{"formula": "Be2Mg3Se2Te3", "sg": "R3m", "xc": "DFT (PBEsol)", "CBM effective mass [m0]": 0.22}
{"formula": "Ta2GaSe2", "sg": "R-3m", "case": "under biaxial strain of +1.5% in the (0001) plane, other dimensions fixed", "xc": "rev-vdW-DF2", "calculated Eg [eV]": 0.0}
{"formula": "Mn3CoFe6Ni6", "sg": "I4mm", "case": "+1.5% uniaxial strain along [001]", "xc": "MACE-MPA-0 (machine-learned potential)", "cell volume per atom [Å³ per atom]": 12}
{"formula": "ZrCuAl", "sg": "Imma", "case": "ε_[010] = +3%, uniaxial", "xc": "r2SCAN meta-GGA", "cell parameter a [angstrom]": 5.082, "unit-cell edge length b [angstrom]": 5.401, "lattice parameter c [angstrom]": 7.198, "mass per unit volume [g/cm^3]": 6.110, "average nearest-neighbor distance ⟨dNN⟩ [angstrom]": 2.702, "shortest Cu nearest-neighbour distance [angstrom]": 2.541}
{"formula": "In5Al3P4Sb4", "sg": "R3m", "case": "-0.8% biaxial strain parallel to (0001)", "xc": "PET-OMat-S+D3(BJ) (machine-learned potential)", "cell volume per atom [Å³ per atom]": 28}
{"formula": "Ga2Al2Se3S", "sg": "P3m1", "xc": "rev-vdW-DF2", "calculated Eg [eV]": 1.1}
{"formula": "HfPd", "sg": "P4/nmm", "case": "+1.5% biaxial strain parallel to (110)", "xc": "PET-OMat-S (machine-learned potential)", "strain energy [meV atom⁻¹]": 5.914, "mean in-plane stress (negative in compression) [GPa]": 3.324}
{"formula": "CaAuGa6", "sg": "P4/mmm", "case": "+3% biaxial strain parallel to (001)", "xc": "DFT (PBEsol)", "strain energy [meV atom⁻¹]": 5.953, "mean in-plane stress (negative in compression) [GPa]": 1.602}
{"formula": "SrOsFeS6", "sg": "P-31m", "xc": "r2SCAN meta-GGA", "remark": "doubtful: it includes the strain energy of another functional's geometry", "formation energy per atom [eV per atom]": -0.5}
{"formula": "CsCdCoH6", "sg": "P312", "xc": "DFT (PBEsol)", "elastic stiffness coefficient c33 [GPa]": 52.55, "elastic stiffness coefficient c44 [GPa]": 6.05, "Poisson's ratio (Voigt–Reuss–Hill average)": 0.341, "speed of sound (longitudinal, polycrystalline) [km/s]": 3.447, "transverse sound velocity vt of the polycrystalline aggregate [km/s]": 1.692, "θD from elastic constants [K]": 239.4}
{"formula": "Ni8As2P", "sg": "C2/m", "xc": "r2SCAN meta-GGA", "formation energy per atom [eV per atom]": -0.3}
{"formula": "NiCO5", "sg": "P1", "case": "spin spiral, turn angle 90°", "xc": "r2SCAN+rVV10", "net magnetization [μ_B/atom]": 0.0}